Simulation summary

* Na2FeAuAs2 (P-4m2): r2SCAN meta-GGA largest atomic moment 3.31 μB, magnetisation 0.00 T, lead of parallel spins over the best other order -249 meV per magnetic atom
* hexagonal Co₂FeH₂ (P6₃/mmc): GGA-PBE largest atomic moment 2.01 μB, magnetisation 1.57 T, size of the spin polarisation at Fermi level 45 %, lead of parallel spins over the best other order 83 meV per magnetic atom
* VOF2 (Ima2): r2SCAN+U+rVV10 largest atomic moment 0.74 μB, magnetisation 0.00 T, lead of parallel spins over the best other order -20 meV per magnetic atom
* monoclinic Eu₃I₈Sn (Pm): r2SCAN+rVV10 (remark: the magnetic order is undecided) largest atomic moment 6.95 μB, magnetisation 0.55 T, lead of parallel spins over the best other order 1 meV per magnetic atom